Calculated properties

DD-PBE0 on HSE06 geometries predicts that the O–C complex (O(i)–C(Al)) in alpha-aluminium oxide [R-3c] (charge 0, spin 1/2, about C1 symmetry, nucleus: Al with 6 O at 1.82 to 2.05 Å, 1.82 Å from the atom with the most spin) (remark: this charge is never the stable one; the isotropic part lacks core polarization) has an isotropic ²⁷Al HFCC of -16.4 MHz and a ²⁷Al anisotropic hyperfine constant b (A∥ = a + 2b) of 0.94 MHz.
HSE06 gives an Al-site vacancy in w-aluminium nitride (charge 0, spin 3/2, about C3v symmetry, nucleus: Al with 4 N at 1.87 to 1.89 Å, 1.88 Å from the atom with the most spin, mean of 3 alike) (remark: the isotropic part lacks core polarization) an isotropic ²⁷Al HFCC of -7.32 MHz and a ²⁷Al anisotropic hyperfine constant b (A∥ = a + 2b) of 0.44 MHz.